Relaxed structures from a DFT study of N(CH3)2 adsorbed on Al/Cu-terminated η2-CuAl(001) (axes b < c < a)

They can include metastable forms and reference structures, such as a clean host or a free molecule. Learned potentials proposed many of the starting structures, and made any amorphous part.

A slab (Al60C2Cu55H6N), relaxed in rev-vdW-DF2 with the first 80 atoms held:
124
Lattice="11.861 0 0 -5.7262 10.3872 0 0 0 27.5" pbc="T T F"
Al 3.222 1.439 6
Cu 5.719 1.651 6.026
Al -0.295 3.516 6
Cu 2.202 3.728 6.026
Al 8.048 5.594 6
Cu -1.315 5.806 6.026
Al 4.531 7.671 6
Cu 7.028 7.883 6.026
Al 1.013 9.749 6
Cu 3.511 9.961 6.026
Al 8.217 1.863 6.053
Al 4.699 3.94 6.053
Al 1.182 6.018 6.053
Al -2.335 8.095 6.053
Al 6.008 10.173 6.053
Cu 1.074 1.818 7.314
Cu 9.417 3.895 7.314
Cu 5.9 5.973 7.314
Cu 2.382 8.05 7.314
Cu -1.135 10.128 7.314
Cu 10.333 1.429 7.399
Cu 6.815 3.507 7.399
Cu 3.298 5.584 7.399
Cu -0.219 7.662 7.399
Cu -3.737 9.739 7.399
Al 5.745 1.694 8.638
Al 2.228 3.772 8.638
Al -1.29 5.849 8.638
Al 7.054 7.926 8.638
Al 3.536 10.004 8.638
Al 2.954 0.985 8.86
Al -0.563 3.063 8.86
Al 7.78 5.14 8.86
Al 4.263 7.217 8.86
Al 0.745 9.295 8.86
Al 0.163 0.276 9.083
Al 8.507 2.353 9.083
Al 4.989 4.431 9.083
Al 1.472 6.508 9.083
Al -2.046 8.586 9.083
Cu 7.436 0.541 10.321
Cu 3.919 2.618 10.321
Cu 0.401 4.696 10.321
Cu -3.116 6.773 10.321
Cu 5.227 8.851 10.321
Cu 4.834 0.152 10.406
Cu 1.317 2.229 10.406
Cu -2.201 4.307 10.406
Cu 6.143 6.384 10.406
Cu 2.625 8.462 10.406
Al 9.552 0.107 11.668
Cu 0.189 0.319 11.694
Al 2.686 0.531 11.72
Al 6.035 2.185 11.668
Cu 8.532 2.397 11.694
Al -0.832 2.608 11.72
Al 2.517 4.262 11.668
Cu 5.015 4.474 11.694
Al 7.512 4.686 11.72
Al -1 6.34 11.668
Cu 1.497 6.551 11.694
Al 3.995 6.763 11.72
Al -4.518 8.417 11.668
Cu -2.02 8.629 11.694
Al 0.477 8.841 11.72
Cu 7.404 0.486 12.982
Cu 3.886 2.564 12.982
Cu 0.369 4.641 12.982
Cu -3.148 6.718 12.982
Cu 5.195 8.796 12.982
Cu 4.802 0.097 13.067
Cu 1.284 2.175 13.067
Cu -2.233 4.252 13.067
Cu 6.111 6.33 13.067
Cu 2.593 8.407 13.067
Al 0.214 0.362 14.305
Al 8.557 2.44 14.305
Al 5.04 4.517 14.305
Al 1.523 6.595 14.305
Al -1.995 8.672 14.305
Al 2.271 3.836 14.534
Al -1.247 5.91 14.536
Al 7.101 7.992 14.544
Al 3.618 10.086 14.493
Al 5.719 1.727 14.583
Al 7.82 5.2 14.716
Al 0.784 9.299 14.711
Al 2.965 1.062 14.787
Al -0.545 3.105 14.788
Al 4.289 7.267 14.757
Cu 6.758 3.387 15.946
Cu 7.661 0.915 15.977
Cu 10.181 1.309 16.148
Cu 3.195 5.443 16.073
Cu -0.307 7.522 16.069
Cu -3.788 9.61 16.097
Cu 0.624 5.106 16.206
Cu -2.842 7.212 16.184
Cu 5.507 9.295 16.18
Cu 4.242 3.058 16.276
Al 5.432 5.174 17.024
Al 0.6 0.999 17.113
Al 1.876 7.221 17.126
Al -1.569 9.357 17.128
Cu 7.869 5.268 17.199
Cu 0.836 9.473 17.206
Al 3.289 9.607 17.201
Cu 3.146 1.169 17.317
Cu -0.565 3.17 17.328
Al 1.984 3.371 17.304
Al -1.589 5.363 17.28
Cu 4.353 7.378 17.257
Al 6.841 7.536 17.312
Al 8.602 2.828 17.534
Al 5.839 1.502 17.6
N 7.237 2.201 18.987
H 6.349 4.128 19.224
H 8.107 0.288 19.365
C 6.725 3.298 19.841
C 7.747 1.168 19.918
H 8.58 1.57 20.522
H 5.903 2.937 20.483
H 7.524 3.701 20.489
H 6.951 0.826 20.604

A slab (Al60C2Cu55H6N), relaxed in rev-vdW-DF2 with the first 80 atoms held:
124
Lattice="11.861 0 0 -5.7262 10.3872 0 0 0 27.5" pbc="T T F"
Al 3.222 1.439 6
Cu 5.719 1.651 6.026
Al -0.295 3.516 6
Cu 2.202 3.728 6.026
Al 8.048 5.594 6
Cu -1.315 5.806 6.026
Al 4.531 7.671 6
Cu 7.028 7.883 6.026
Al 1.013 9.749 6
Cu 3.511 9.961 6.026
Al 8.217 1.863 6.053
Al 4.699 3.94 6.053
Al 1.182 6.018 6.053
Al -2.335 8.095 6.053
Al 6.008 10.173 6.053
Cu 1.074 1.818 7.314
Cu 9.417 3.895 7.314
Cu 5.9 5.973 7.314
Cu 2.382 8.05 7.314
Cu -1.135 10.128 7.314
Cu 10.333 1.429 7.399
Cu 6.815 3.507 7.399
Cu 3.298 5.584 7.399
Cu -0.219 7.662 7.399
Cu -3.737 9.739 7.399
Al 5.745 1.694 8.638
Al 2.228 3.772 8.638
Al -1.29 5.849 8.638
Al 7.054 7.926 8.638
Al 3.536 10.004 8.638
Al 2.954 0.985 8.86
Al -0.563 3.063 8.86
Al 7.78 5.14 8.86
Al 4.263 7.217 8.86
Al 0.745 9.295 8.86
Al 0.163 0.276 9.083
Al 8.507 2.353 9.083
Al 4.989 4.431 9.083
Al 1.472 6.508 9.083
Al -2.046 8.586 9.083
Cu 7.436 0.541 10.321
Cu 3.919 2.618 10.321
Cu 0.401 4.696 10.321
Cu -3.116 6.773 10.321
Cu 5.227 8.851 10.321
Cu 4.834 0.152 10.406
Cu 1.317 2.229 10.406
Cu -2.201 4.307 10.406
Cu 6.143 6.384 10.406
Cu 2.625 8.462 10.406
Al 9.552 0.107 11.668
Cu 0.189 0.319 11.694
Al 2.686 0.531 11.72
Al 6.035 2.185 11.668
Cu 8.532 2.397 11.694
Al -0.832 2.608 11.72
Al 2.517 4.262 11.668
Cu 5.015 4.474 11.694
Al 7.512 4.686 11.72
Al -1 6.34 11.668
Cu 1.497 6.551 11.694
Al 3.995 6.763 11.72
Al -4.518 8.417 11.668
Cu -2.02 8.629 11.694
Al 0.477 8.841 11.72
Cu 7.404 0.486 12.982
Cu 3.886 2.564 12.982
Cu 0.369 4.641 12.982
Cu -3.148 6.718 12.982
Cu 5.195 8.796 12.982
Cu 4.802 0.097 13.067
Cu 1.284 2.175 13.067
Cu -2.233 4.252 13.067
Cu 6.111 6.33 13.067
Cu 2.593 8.407 13.067
Al 0.214 0.362 14.305
Al 8.557 2.44 14.305
Al 5.04 4.517 14.305
Al 1.523 6.595 14.305
Al -1.995 8.672 14.305
Al 5.794 1.764 14.525
Al 2.267 3.839 14.534
Al -1.25 5.917 14.534
Al 7.091 8.002 14.526
Al 3.548 10.024 14.604
Al 4.315 7.24 14.735
Al 0.74 9.352 14.735
Al 2.984 1.036 14.755
Al -0.529 3.121 14.754
Al 7.811 5.191 14.755
Cu 10.259 1.305 16.038
Cu 6.741 3.368 16.074
Cu 3.212 5.453 16.073
Cu -0.293 7.523 16.073
Cu -3.822 9.607 16.073
Cu 7.724 0.961 16.172
Cu 4.183 3.057 16.173
Cu 0.669 5.149 16.193
Cu -2.86 7.217 16.173
Cu 5.456 9.306 16.173
Al 0.58 0.996 17.136
Al 8.935 3.065 17.139
Al 5.412 5.157 17.111
Al 1.929 7.283 17.124
Al -1.615 9.307 17.111
Cu 4.357 7.393 17.226
Cu 0.852 9.462 17.225
Cu 3.052 1.143 17.26
Al 5.537 1.306 17.289
Cu -0.469 3.224 17.262
Al 2.005 3.386 17.306
Cu 7.871 5.302 17.26
Al -1.521 5.467 17.305
Al 6.813 7.557 17.29
Al 3.361 9.708 17.656
N 9.487 0.008 19.325
H -0.385 0.784 19.514
H 9.189 2.123 19.505
H 7.707 1.106 19.566
H 5.591 9.382 19.566
C 8.767 1.136 19.858
C 5.096 10.319 19.861
H 8.824 1.169 20.962
H 5.094 10.378 20.966

A slab (Al60C2Cu55H6N), relaxed in rev-vdW-DF2 with the first 80 atoms held:
124
Lattice="11.861 0 0 -5.7262 10.3872 0 0 0 27.5" pbc="T T F"
Al 3.222 1.439 6
Cu 5.719 1.651 6.026
Al -0.295 3.516 6
Cu 2.202 3.728 6.026
Al 8.048 5.594 6
Cu -1.315 5.806 6.026
Al 4.531 7.671 6
Cu 7.028 7.883 6.026
Al 1.013 9.749 6
Cu 3.511 9.961 6.026
Al 8.217 1.863 6.053
Al 4.699 3.94 6.053
Al 1.182 6.018 6.053
Al -2.335 8.095 6.053
Al 6.008 10.173 6.053
Cu 1.074 1.818 7.314
Cu 9.417 3.895 7.314
Cu 5.9 5.973 7.314
Cu 2.382 8.05 7.314
Cu -1.135 10.128 7.314
Cu 10.333 1.429 7.399
Cu 6.815 3.507 7.399
Cu 3.298 5.584 7.399
Cu -0.219 7.662 7.399
Cu -3.737 9.739 7.399
Al 5.745 1.694 8.638
Al 2.228 3.772 8.638
Al -1.29 5.849 8.638
Al 7.054 7.926 8.638
Al 3.536 10.004 8.638
Al 2.954 0.985 8.86
Al -0.563 3.063 8.86
Al 7.78 5.14 8.86
Al 4.263 7.217 8.86
Al 0.745 9.295 8.86
Al 0.163 0.276 9.083
Al 8.507 2.353 9.083
Al 4.989 4.431 9.083
Al 1.472 6.508 9.083
Al -2.046 8.586 9.083
Cu 7.436 0.541 10.321
Cu 3.919 2.618 10.321
Cu 0.401 4.696 10.321
Cu -3.116 6.773 10.321
Cu 5.227 8.851 10.321
Cu 4.834 0.152 10.406
Cu 1.317 2.229 10.406
Cu -2.201 4.307 10.406
Cu 6.143 6.384 10.406
Cu 2.625 8.462 10.406
Al 9.552 0.107 11.668
Cu 0.189 0.319 11.694
Al 2.686 0.531 11.72
Al 6.035 2.185 11.668
Cu 8.532 2.397 11.694
Al -0.832 2.608 11.72
Al 2.517 4.262 11.668
Cu 5.015 4.474 11.694
Al 7.512 4.686 11.72
Al -1 6.34 11.668
Cu 1.497 6.551 11.694
Al 3.995 6.763 11.72
Al -4.518 8.417 11.668
Cu -2.02 8.629 11.694
Al 0.477 8.841 11.72
Cu 7.404 0.486 12.982
Cu 3.886 2.564 12.982
Cu 0.369 4.641 12.982
Cu -3.148 6.718 12.982
Cu 5.195 8.796 12.982
Cu 4.802 0.097 13.067
Cu 1.284 2.175 13.067
Cu -2.233 4.252 13.067
Cu 6.111 6.33 13.067
Cu 2.593 8.407 13.067
Al 0.214 0.362 14.305
Al 8.557 2.44 14.305
Al 5.04 4.517 14.305
Al 1.523 6.595 14.305
Al -1.995 8.672 14.305
Al 5.785 1.762 14.534
Al 2.265 3.848 14.526
Al 7.102 7.996 14.525
Al 3.576 10.072 14.534
Al -1.278 5.869 14.605
Al -0.511 3.086 14.735
Al 7.775 5.197 14.735
Al 2.985 1.036 14.755
Al 4.293 7.269 14.755
Al 0.78 9.354 14.754
Cu -0.293 7.538 16.038
Cu 10.247 1.299 16.073
Cu 6.742 3.369 16.073
Cu 3.213 5.452 16.073
Cu -3.811 9.601 16.074
Cu 7.704 0.995 16.193
Cu 4.175 3.062 16.173
Cu 0.63 5.152 16.174
Cu -2.828 7.194 16.172
Cu 5.492 9.29 16.173
Al 0.587 1.003 17.111
Al 8.964 3.128 17.124
Al 5.421 5.153 17.111
Al 1.889 7.229 17.135
Al -1.617 9.299 17.139
Cu -0.469 3.238 17.226
Cu 7.888 5.308 17.225
Cu 3.045 1.148 17.26
Al 5.515 1.314 17.305
Al 1.987 3.403 17.29
Cu 4.361 7.376 17.26
Al 6.846 7.538 17.289
Cu 0.841 9.457 17.261
Al 3.314 9.619 17.306
Al -1.465 5.554 17.657
N -1.063 6.245 19.323
H 0.924 7.022 19.519
H -1.355 8.36 19.501
H 0.767 5.231 19.563
H -2.84 7.348 19.558
C 0.272 6.167 19.861
C -1.781 7.375 19.853
H 0.267 6.221 20.966
H -1.729 7.408 20.958

A slab (Al60C2Cu55H6N), relaxed in rev-vdW-DF2 with the first 80 atoms held:
124
Lattice="11.861 0 0 -5.7262 10.3872 0 0 0 27.5" pbc="T T F"
Al 3.222 1.439 6
Cu 5.719 1.651 6.026
Al -0.295 3.516 6
Cu 2.202 3.728 6.026
Al 8.048 5.594 6
Cu -1.315 5.806 6.026
Al 4.531 7.671 6
Cu 7.028 7.883 6.026
Al 1.013 9.749 6
Cu 3.511 9.961 6.026
Al 8.217 1.863 6.053
Al 4.699 3.94 6.053
Al 1.182 6.018 6.053
Al -2.335 8.095 6.053
Al 6.008 10.173 6.053
Cu 1.074 1.818 7.314
Cu 9.417 3.895 7.314
Cu 5.9 5.973 7.314
Cu 2.382 8.05 7.314
Cu -1.135 10.128 7.314
Cu 10.333 1.429 7.399
Cu 6.815 3.507 7.399
Cu 3.298 5.584 7.399
Cu -0.219 7.662 7.399
Cu -3.737 9.739 7.399
Al 5.745 1.694 8.638
Al 2.228 3.772 8.638
Al -1.29 5.849 8.638
Al 7.054 7.926 8.638
Al 3.536 10.004 8.638
Al 2.954 0.985 8.86
Al -0.563 3.063 8.86
Al 7.78 5.14 8.86
Al 4.263 7.217 8.86
Al 0.745 9.295 8.86
Al 0.163 0.276 9.083
Al 8.507 2.353 9.083
Al 4.989 4.431 9.083
Al 1.472 6.508 9.083
Al -2.046 8.586 9.083
Cu 7.436 0.541 10.321
Cu 3.919 2.618 10.321
Cu 0.401 4.696 10.321
Cu -3.116 6.773 10.321
Cu 5.227 8.851 10.321
Cu 4.834 0.152 10.406
Cu 1.317 2.229 10.406
Cu -2.201 4.307 10.406
Cu 6.143 6.384 10.406
Cu 2.625 8.462 10.406
Al 9.552 0.107 11.668
Cu 0.189 0.319 11.694
Al 2.686 0.531 11.72
Al 6.035 2.185 11.668
Cu 8.532 2.397 11.694
Al -0.832 2.608 11.72
Al 2.517 4.262 11.668
Cu 5.015 4.474 11.694
Al 7.512 4.686 11.72
Al -1 6.34 11.668
Cu 1.497 6.551 11.694
Al 3.995 6.763 11.72
Al -4.518 8.417 11.668
Cu -2.02 8.629 11.694
Al 0.477 8.841 11.72
Cu 7.404 0.486 12.982
Cu 3.886 2.564 12.982
Cu 0.369 4.641 12.982
Cu -3.148 6.718 12.982
Cu 5.195 8.796 12.982
Cu 4.802 0.097 13.067
Cu 1.284 2.175 13.067
Cu -2.233 4.252 13.067
Cu 6.111 6.33 13.067
Cu 2.593 8.407 13.067
Al 0.214 0.362 14.305
Al 8.557 2.44 14.305
Al 5.04 4.517 14.305
Al 1.523 6.595 14.305
Al -1.995 8.672 14.305
Al 5.785 1.762 14.534
Al 2.265 3.848 14.525
Al 7.102 7.996 14.525
Al 3.576 10.072 14.534
Al -1.278 5.87 14.604
Al -0.511 3.085 14.735
Al 7.775 5.197 14.735
Al 2.985 1.036 14.755
Al 4.292 7.269 14.755
Al 0.78 9.354 14.754
Cu -0.293 7.537 16.038
Cu 10.247 1.298 16.073
Cu 6.742 3.368 16.073
Cu 3.213 5.452 16.073
Cu -3.812 9.601 16.073
Cu 7.704 0.994 16.193
Cu 4.175 3.062 16.173
Cu 0.63 5.151 16.172
Cu -2.828 7.194 16.173
Cu 5.492 9.289 16.173
Al 0.586 1.002 17.111
Al 8.964 3.128 17.124
Al 5.42 5.152 17.111
Al 1.888 7.227 17.138
Al -1.617 9.299 17.137
Cu -0.469 3.238 17.225
Cu 7.887 5.308 17.226
Cu 3.045 1.147 17.26
Al 5.515 1.313 17.305
Al 1.987 3.402 17.289
Cu 4.36 7.376 17.26
Al 6.846 7.538 17.29
Cu 0.841 9.456 17.262
Al 3.313 9.618 17.305
Al -1.466 5.553 17.656
N -1.061 6.238 19.324
H 0.934 6.996 19.514
H -1.338 8.355 19.511
H 0.758 5.208 19.568
H -2.831 7.354 19.559
C 0.272 6.15 19.861
C -1.773 7.372 19.858
H 0.27 6.211 20.966
H -1.724 7.399 20.963
